HSE06@PBE predicts that Ga2InP3(1 1 0) in Cmc21 (3.9 Å thick) has a conduction band minimum below the vacuum level of 3.19 eV.

r²SCAN+D3(BJ) predicts that Ca2NH in P-3m1 has a theoretical smallest direct gap of 2.114 eV.

optB88-vdW predicts that a neutral O vacancy in Sc2O2S in P63/mmc (30-atom cell, from the pure elements) (remark: doubtful: it includes the strain energy of another functional's geometry) has a defect formation enthalpy ΔHf of 6.30 eV.

DFT-LDA gives Zr_In in ScGaInSb3 in I4mm (1 in every 5 substituted) a near-Fermi-level density of states (DOS, window half-width ≈ 0.4 eV) of 0.411 states/eV per atom.